DFT results

crystal  symmetry  case  functional  remark  formation energy per atom [eV/atom]  experimental value
tetragonal NbTaTe8  P422  -  LDA  doubtful: it includes the strain energy of another functional's geometry  -0.30  -
Cs2Zn2Cl3Br3  P-6m2  -  PBE  -  -1.43  -
rhombohedral BiAgPCl  R3m  sheet, 1L  r2SCAN+D3(BJ)  -  -0.11  -
orthorhombic MoNbN2  Pmm2  -  PBEsol  -  -0.97  -
PbGeO4  Pmn21  -  LDA  -  -1.51  -
tetragonal Au3Pt5  I4/mmm  -  AM05  doubtful: it includes the strain energy of another functional's geometry  0.09  -
orthorhombic LaCeTe6  Amm2  sheet, 1L  LDA  doubtful: it includes the strain energy of another functional's geometry  -1.00  -
trigonal CrMoS2Se2  P3m1  -  MACE-MPA-0+D3(BJ) (machine-learned potential)  -  -0.69  -
Al2TeSe  -  sheet  r2SCAN  -  -0.63  -
tetragonal InSc2YN4  I4/mmm  -  PET-OMAD-S (machine-learned potential)  -  -1.39  -
Sb4Se3Te3  C2/m  -  rev-vdW-DF2  -  -0.19  -
rhombohedral GeTe  -  -  MACE-MPA-0 (machine-learned potential)  -  -0.12  formation enthalpy -33.5 kJ/mol
monoclinic CuNi3Co2  Cm  -  PBE  -  0.04  -
hexagonal MoTaC2  P-6m2  -  PBEsol  -  -0.24  -
trigonal Ga7AlAs4Sb4  P3m1  -  r2SCAN  -  -0.30  -
GeSiN2  I-42d  -  PBE  doubtful  -0.18  -
InSbTe3  R3m  -  LDA  doubtful: it includes the strain energy of another functional's geometry  -0.20  -
monoclinic Bi3SbSeTe5  Cm  sheet, 1L  r2SCAN+D3(BJ)  doubtful: it includes the strain energy of another functional's geometry  -0.19  -
RuIr2NiSi8  Cmmm  -  PBEsol  -  -0.48  -
W2Co2BP  Pmn21  -  PBEsol  -  -0.51  -
orthorhombic Ti4NbTaHf2O16  Imm2  -  r2SCAN  doubtful: it includes the strain energy of another functional's geometry  -3.31  -
monoclinic AlSc2InO6  Cm  -  LAK  doubtful: it includes the strain energy of another functional's geometry  -3.17  -
trigonal ZnHgS2  P3m1  -  PET-MAD-S 1.6 (machine-learned potential)  -  -0.59  -
ZnSc2O4  R3m  -  PBEsol  -  -2.97  -